Calculated properties

crystal; space group; system; theory; result
NbPt2Si3; Pmc21; neutral Pt vacancy defect (10-fold site), supercell size: 24 atoms; r²SCAN; "mean radial shift ⟨Δr⟩ of the defect's first neighbours (negative if inward) -0.050 angstrom; maximum change in position of a host atom 0.218 angstrom"
BiPd; P63/mmc; (10-10) surface, 3.7 Å film; PBEsol; DOS within ~0.2 eV of E_F 0.716 states/eV per atom
Ge2Si; P3m1; -; PBEsol; "lattice parameter a 3.959 angstrom; c-axis length 9.691 angstrom; volumetric mass density 4.376 g/cc; avg. NN distance r_NN 2.413 angstrom; shortest distance between non-H atoms 2.402 angstrom"
Pb3SSe2; Immm; neutral Se-on-Pb antisite defect (site 2 of 2), relative to the pure elements, supercell of 30 atoms; PBE; defect formation enthalpy ΔH_f 2.13 eV
HfSe2; -; 2D sheet; PBE; E_vac − E_CBM 4.94 eV
HfZrN2; Pmma; O substituting for N (next to 4 Hf and 2 Zr), 1 in 16; PBE; DOS within ~0.4 eV of E_F 0.250 states/eV per atom
(001) YSc2N3 surface; Cmcm; slab thickness = 11.7 Å; B3LYP; E_vac − E_CBM 2.34 eV
(0001) hcp Li surface; P63/mmc; slab thickness = 10.2 Å; PBE; DOS within ~0.2 eV of E_F 0.518 states/eV per atom
CsRbClI; P4mm; neutral Cl vacancy defect, supercell size: 32 atoms; r²SCAN; "net spin magnetization integrated over the cell 0.998 Bohr magnetons; maximum atom-resolved spin moment 0.011 Bohr magnetons"
Ta2VC3; I4/mmm; -; r²SCAN; DOS within ~0.4 eV of E_F 0.400 states/eV per atom
schreibersite (Fe3P); -; neutral Fe-on-P antisite defect, supercell size: 32 atoms; PBEsol; "mean radial shift ⟨Δr⟩ of the defect's first neighbours (negative if inward) 0.004 angstrom; maximum change in position of a host atom 0.055 angstrom"
hcp Co; -; substitutional Pd atom, 1 out of 36; PBEsol; substitutional energy 0.41 eV